Task: estimate the r2SCAN+D3(BJ) result for Nb3WO8 [R3m] (remark: doubtful: the cell and its end members may not have kept one structure).
Answer: ΔE_mix vs. R3m NbO2 and R3m WO2 7.083 meV atom⁻¹

Task: estimate the HISS result for Au2HgGeTeSSe2 [P1] (on the lattice of Ag2HgGeTeSSe2) (remark: doubtful: this method may have relaxed the cell to another structure than the given one).
Answer: calculated VBM–CBM gap 1.76 eV

Q: What does GGA-PBEsol give for the Au-Cu-Sn compound AuCu2Sn [I-4m2, tetragonal]?
A: The single-crystal elastic constant C33 is 170.0 GPa, the single-crystal elastic constant C44 is 24.28 GPa, the polarization-averaged intraband plasma energy is 6.759 eV, the free-carrier plasma energy in the ab plane is 7.032 eV, the c-axis Drude plasma frequency is 6.175 eV and the orientation-averaged ρλ product is 10.56 10⁻¹⁶ Ω m².

Q: What does GGA-PBEsol give for In5Al2AsSb6 [R3m, rhombohedral]?
A: The enthalpy of formation is -0.09 eV atom⁻¹.